Simulation summary

Formula & System & Method & Length of the shortest adsorbate-to-surface C-Ir bond [angstrom] \\
\hline
benzene adsorbed on bare Ir(111) & molecularly adsorbed at 0.98 per nm² & vdW-DF2 & 2.27 \\